Computed values

optB88-vdW//rev-vdW-DF2 predicts that the reaction CH3NC(CH2)NCH3* → CH3NC(CH2)NCH2* + H* on Ru(10-11) (remark: the same calculation in rev-vdW-DF2 missed its lab check) has an intrinsic activation energy of the surface step, from the adsorbed reactant of 0.70 eV. RPBE//rev-vdW-DF2 gives the reaction MoH(EtCp)* → MoH* + (EtCp)* on Mo(110) (remark: the saddle has no imaginary mode on a rigid slab) an intrinsic activation energy of the surface step, from the adsorbed reactant of 0.26 eV.